DFT results

At the r²SCAN level, Al1 Ru3 Sc2 (#194) shows a number of 3d electrons per scandium atom in filled states of 1.8, a band center ε_3d − E$_F$ of occupied Sc states of -1.88 eV, a number of 4d electrons per ruthenium atom in filled states of 7.4, a band center ε_4d − E$_F$ of occupied Ru states of -2.58 eV, a number of 3p electrons per aluminum atom in filled states of 2.2 and a band center ε_3p − E$_F$ of occupied Al states of -3.21 eV.
At the r²SCAN level, B4 Fe2 Ti1 (#71) shows an average volume per atom of 8.4 Å³ per atom.
According to r2SCAN shifted to the HSE06 gap + spin-orbit coupling, Ba2 Bi1 Ca2 Sb1 Se1 (#107) has a calculated optical absorption onset relative to E$_g$ of 0.08 eV, a direct-transition absorption onset at α = 10 × 10⁴ cm⁻¹ of 1.67 eV, an α at 589 nm (direct transitions only) of 26 per μm and an ideal solar cell efficiency for a 0.5 μm thick absorber with direct absorption only of 17.8 %.
According to r²SCAN, Al1 Hf1 Ir2 (#139) has a bulk elastic modulus of 237 GPa.